Crystal  Symmetry  Case  Method  Heat of formation [eV per atom]
Li₂Ca₂Ta₃O₁₀  I4/mmm  -  DFT (r2SCAN)  -3.0
MnSnF₄  P1̄  -  r2SCAN+U  -2.7
Hf₂(CN₂)N₂  P3̄m1  -  r2SCAN+rVV10  -1.3
Cs2V4O9  I-42d  -  DFT (r2SCAN)  -2.6
Si₂(CN₂)N₂  Pc  spin-unpolarized  r2SCAN+rVV10  -0.8
CsLiZnO₂  C2/c  -  DFT (r2SCAN)  -1.6
Pd₇Zn  Fm3̄m  -  revTPSS  -0.2
Ti₄BeBi₂  I4/mcm  -  DFT (r2SCAN)  -0.3
defect chalcopyrite CdGa₂Te₄  -  -  DFT (r2SCAN)  -0.5
MgV₃O₈  C2/m  -  r2SCAN+U  -2.5
SeS7  C2/c  -  r2SCAN+rVV10  0.0
Sm₂FeGe₄  Amm2  -  DFT (r2SCAN)  -0.6